According to r2SCAN meta-GGA, ZnAgIn in P4/nmm (on the lattice of AuAgIn) has a computed band gap of 0.00 eV.
At the DFT-LDA level, Pt2CoAl3 in P4/mmm shows an energy of formation of -0.86 eV per atom.
According to HISS, B5N2Sb2As in Cm has a volume of 11.4 Å³ per atom.
At the PET-OMat-S (machine-learned potential) level, Zr3RhGa5 in P-62m shows a shear modulus (Hill average) of 57.92 GPa, a Young's modulus (Hill average) of 149.3 GPa, an elastic constant C11 of 171.7 GPa, an elastic constant C12 of 79.57 GPa, an elastic constant C13 of 95.52 GPa and an elastic constant C33 of 176.8 GPa.
At the r2SCAN meta-GGA level, MnPd2Ga in Fm-3m shows a lowest optical phonon at the zone centre (negative if imaginary) of 120.2 cm⁻¹.
At the PET-OMat-S (machine-learned potential) level, V2Pd in P4/nmm shows a bulk modulus of 173 GPa.
At the HSE06 hybrid DFT level, Ru5TiSi4 in P4/mmm (remark: doubtful: it includes the strain energy of another functional's geometry) shows an energy of formation of -0.88 eV per atom.
According to r2SCAN meta-GGA, BaSrRh4Ge2As2 in Amm2 has an energy of formation of -0.87 eV per atom.
At the HSE12s level, In7Zn2 in P-31m shows a volume of 24.4 Å³ per atom.
According to TM, In2Se in P-3m1 has a density of states within about 0.2 eV of the Fermi level of 0.326 states/eV per atom and a mean Fermi velocity of 9.549 10⁵ m/s.
According to HSE06 hybrid DFT, W3Ir5 in Amm2 (remark: without LO-TO splitting) has a top optical phonon of 211 cm⁻¹.
According to HISS, Au3CoNi2O6 in C2/m (remark: not the ground state) has a density of states within about 0.4 eV of the Fermi level of 0.157 states/eV per atom, a spin polarisation near the Fermi level of 48.16 % and a largest spin moment on one atom of 1.725 μB.
At the HISS level, TiNbGa2As2 in P4mm (on the lattice of TiNbSi2As2) shows a density of states within about 0.2 eV of the Fermi level of 0.338 states/eV per atom.
According to PET-OMAD-S (machine-learned potential), Sc4AsSb2Bi in P2/m has a bulk modulus of 73 GPa.
At the r²SCAN+D3(BJ) level, TaHfMoS6 in P3m1 shows a bulk modulus of 52 GPa.
According to r²SCAN+rVV10, CsIn4I5 in I4/m has a hole mass (harmonic mean over directions) of 0.588 m_e.